Simulation summary

crystal & space group & case & functional & remark & γ_surf [J/m2] \\
\hline
RhAuGa3 & C2/m & (110) surface plane, 8.7 Å thin film & PET-MAD-S 1.6 (machine-learned potential) & doubtful: the cells may differ in a second way, such as a distortion that only some of them made, so their differences needn't come from the stated change & 0.8 \\
Y4TaN5 & I4 & (110) surface plane, 21.1 Å thin film & GGA-PBEsol & - & 1.9 \\